An O atom (bonded to 1 In and 2 Ga; 3.41 Å from the defect) at interstitial H (charge +1; as a hydroxyl; nearest metals In at 2.5 Å, Ga at 2.7 Å, In at 2.7 Å, In at 2.8 Å and Ga at 2.9 Å) in a-InGaO (In:Ga = 1:1) was studied in HSE06 on r²SCAN geometries (remark: such values missed their lab check; a learned potential made the glass), where its quadrupole coupling C_Q of ¹⁷O equals 5.98 MHz.
Within r²SCAN molecular dynamics, the recoil ejection of Ag from the surface of bare Ag(100) slab (outward impulse perpendicular to the surface on the uppermost Ag atom with 8 Ag–Ag bonds to the slab, recoil energy 3.781 eV, 0 K cell of area 1.33 nm², single simulation) is found to have a gain in potential energy (at 22.18 fs) of 0.34 eV, a gain in potential energy (at 40.82 fs) of 0.79 eV, a gain in potential energy (at 65.33 fs) of 1.39 eV, a gain in potential energy (at 93.27 fs) of 1.98 eV, a gain in potential energy (at 120.41 fs) of 2.44 eV and a gain in potential energy (at 156.38 fs) of 2.89 eV.
Within r²SCAN on HSE06 geometries, a niobium–oxygen defect pair (Nb_Zr–O_i) in baddeleyite (zirconia) (charge state 0, total spin 1/2, approximate point group C1) (remark: this charge is never the stable one) is found to have a net spin on all the Nb atoms of 0.00 electrons, a net spin on all the O atoms of 1.04 electrons and a net spin on all the Zr atoms of -0.04 electrons.
The reaction Si-Si + H2 → Si-H + H-Si of one molecule with one Si-Si bond in amorphous Si40O70 (SiOₓ, x = 1.75) (for one 2.35 Å bond taken as typical, between an attacked Si with 3 O and 1 Si nearest neighbours and a leaving Si with 3 O and 1 Si at 105°, 112° and 116° to the bond) was studied in PBE0-D3(BJ) on r²SCAN+rVV10 geometries (remark: barely checked against measurements; the glass is a bond-switching model; other bonds change too; probably about 0.2 eV too low, to judge by coupled cluster on molecules), where its transition-state energy (relative to the free gas and the empty glass) equals 2.74 eV and its activation barrier (from the molecule's lowest state beside the bond) equals 2.87 eV.
Ge randomly substituted for Al in cubic ruthenium aluminide in Pm-3m (c = 11.8/100 per lattice site, or 24% relative to Al sites only) was studied in GGA-PBEsol, where its shortest distance from Ge to the nearest Ge equals 3.00 Å, its shortest distance from Ge to the nearest Al equals 2.92 Å, its shortest distance from Ge to the nearest Ru equals 2.49 Å, its shortest distance from Al to the nearest Al equals 2.89 Å, its shortest distance from Al to the nearest Ru equals 2.52 Å and its shortest distance from Ru to the nearest Ru equals 2.87 Å.
Within harmonic transition-state theory on RPBE//rev-vdW-DF2, the reaction Rh(C2H4)2(acac)* + O* → Rh(C2H4)2* + CH3C(O)2CHC(CH3)O* on Rh(211) precovered with 7.9 O per nm² (1.78 nm² cell, acac: acetylacetonate) (remark: the surface itself rearranges; the layer rearranges into a higher form than its reference, and a lower one may exist; the barrier may be too high, as the path starts above the reactants' lowest state; only an estimate, as no saddle converged; may be too fast, as any rise to the separated fragments isn't counted) is found to have a log10 of the forward rate constant in s⁻¹ (200 °C, per site at unit coverages) of -29.6, a log10 of the forward rate constant in s⁻¹ (300 °C, per site at unit coverages) of -22.2 and a log10 of the forward rate constant in s⁻¹ (400 °C, per site at unit coverages) of -16.9.
A zinc–zinc defect pair (Zn_Al–Zn_Al) in wurtzite aluminum nitride in P63mc (charge -1, spin 1/2, about Cs symmetry, nucleus: Al with 4 N at 1.87 to 1.91 Å, 4.36 Å from the atom with the most spin, mean of 2 alike) was studied in r²SCAN on HSE06 geometries, where its quadrupole coupling eQVzz/h of ²⁷Al equals 3.15 MHz and its net spin on the atom (in its Voronoi cell) equals 0.001 electrons.
Within B2GP-PLYP-D3(BJ)//ωB97X-D3(BJ), the gas-phase ion-pair formation e⁻ + Mo(CO)4(py) → Mo(CO)3(py)⁻ + CO⁺ + e⁻ (py: pyridine) (remark: not checked against measurements) is found to have a thermochemical threshold energy at 0 K of 14.30 eV.
a Fe monomer on bare GaN(10-10) (prior to any reaction with the substrate) was studied in rev-vdW-DF2 (remark: the same calculation in r2SCAN+rVV10 missed its lab check; the intact adatom is only metastable), where its binding energy against the free atom (positive if bound) equals 2.64 eV.
A carbon–phosphorus defect pair (C_Si–P_Si) in 4H-silicon carbide in P63mc (Si_k–Si_k site pair, M(q = 0) = 1 μ_B, M(q = -1) = 0 μ_B) was studied in HSE06 + one-dimensional multiphonon theory (remark: one charge is never the lowest (negative U); such values missed their lab check badly, and real capture can be far faster), where its direct multiphonon capture cross-section at 300 K (electron capture at charge 0) equals 1.9e-15 cm², its direct multiphonon capture cross-section at 150 K (electron capture at charge 0) equals 2.2e-15 cm², its direct multiphonon capture cross-section at 450 K (electron capture at charge 0) equals 1.9e-15 cm², its direct multiphonon capture coefficient at 300 K (electron capture at charge 0) equals 3.8e-08 cm³/s and its activation energy of the capture cross-section near 300 K (electron capture at charge 0) equals 0.00 eV.
Within r²SCAN, an O atom (bonded to 1 In and 3 Zn at 1.94 to 2.11 Å) in amorphous In-Zn oxide (In:Zn = 1:2) (defect-free, quenched sample 6) (remark: such values missed their lab check; a learned potential made the glass) is found to have a quadrupole coupling C_Q of ¹⁷O of 1.67 MHz and a field-gradient asymmetry η of 0.69.
Interstitial Ir in α-Al2O3 in R-3c (charge 0, spin 1/2, about C1 symmetry, nucleus: Ir with 5 O at 2.01 to 2.48 Å and 1 Al at 2.18 Å, part of the defect and with the most spin) was studied in DD-PBE0 on HSE06 geometries (remark: transition-metal guests' couplings missed their lab check; this charge is never the stable one; the orbital term is left out, and may be large; the isotropic part lacks core polarization), where its axial ¹⁹³Ir hyperfine coupling b (A∥ = a + 2b) equals -24.7 MHz.
Within r²SCAN, Cl migration by the interstitial mechanism in MoP in P-6m2 (on the way Cl takes a site of P and pushes that atom out, at the highest saddle for diffusion in three dimensions, Cl next to 3 P and 4 Mo, host P displaced off the lattice sites) (remark: rough, from a coarse k-mesh) is found to have a relaxation volume of 22.1 Å³.
Within rev-vdW-DF2, an ordered monolayer of the amine C10H6F17N (R-NH2 → RNH2*, R = 1H,1H,2H,2H-perfluorodecyl) on bare hex-La2O3(0001) (molecular coverage 3.74 nm⁻², 2 per periodic cell) (remark: not checked against measurements) is found to have a reaction energy per molecule (from the uncoated surface and the gas, negative if favourable) of -1.33 eV and a reaction energy per area (from the uncoated surface and the gas, negative if favourable) of -5.0 eV/nm².
Within HSE, interstitial O near the interface of amorphous Al2O3 on amorphous SiO2 (0.9 Å into the amorphous Al2O3 from interface 2, bonded to 4 Al at charge +2, bonded to 4 Al at charge -2) (remark: one site in one model; a metastable level; the glass itself may hold the carrier; the defect moves or rebonds away from this site; not converged with the cell's size; an unsure charge correction; this method missed its lab check; includes rebonding) is found to have a vertical level above valence band of amorphous Al2O3 (charge +2 to +1) of 5.28 eV, a relaxation energy after the vertical transition (charge +2 to +1) of 4.76 eV and a mass-weighted displacement ΔQ between the charge states (+2/+1) of 11.7 amu^½ Å.
Within RPBE//r²SCAN+rVV10, the reaction Sn(CF3COO)* + F* + CF3COOH(g) → Sn(CF3COO)2* + HF(g) at a top Sn atom (originally bonded to 6 F) on SnF4(001) facet (1.65 nm² supercell) (remark: not checked against measurements; a state may be metastable) is found to have a reaction energy of the ligand's uptake of 0.02 eV.